First-principles data

Q: What does WC give for Heusler VNi2Sn (Fm-3m)?
A: The net magnetic moment is 0.2 μB/atom.

Task: estimate the PBEsol result for the (100) surface of LiMnAs (P4/nmm) (7.6 Å film) (remark: not the ground state).
Answer: net magnetic moment 0.8 μB/atom